DFT results

Rb<sub>2</sub>MnSe<sub>2</sub> [Ibam] by r2SCAN+rVV10 → average self-force constant of Rb 30 N/m, average self-force constant of Mn 103 N/m, average self-force constant of Se 79 N/m
Na<sub>2</sub>SeO<sub>4</sub> [Fddd] by r²SCAN → average self-force constant of Na 49 N/m, average self-force constant of Se 976 N/m, average self-force constant of O 261 N/m
Cu2CoSiS4 [I-42m, no. 121] by r²SCAN → average self-force constant of Cu 76 N/m, average self-force constant of Co 124 N/m, average self-force constant of Si 263 N/m, average self-force constant of S 178 N/m
K<sub>2</sub>Zn<sub>2</sub>Si<sub>8</sub>O<sub>19</sub> [C2] by r²SCAN → average self-force constant of K 36 N/m, average self-force constant of Zn 197 N/m, average self-force constant of Si 776 N/m, average self-force constant of O 376 N/m